At the rev-vdW-DF2 level, the band of the bend of OH bonded to Si (mixed with the Si-O stretch of OH bonded to Si; motion of the slab's own bonds; the lower in wavenumber of 2 such; 2 modes per cell) at the reacting site before the step O-HfCl3* + Me2NNH2 → O-HfCl2(NHNMe2)* + HCl (earlier: HfCl4 binds at O-H and loses Cl as HCl) on SiO2(101) (α-cristobalite, 4.9 single silanols/nm²) (in-plane cell area of 1.6 nm²) (remark: not checked against measurements; less sure, as it couples to atoms that were held) shows a per-cell infrared absorption intensity for light polarized normal to the surface of 43 km/mol.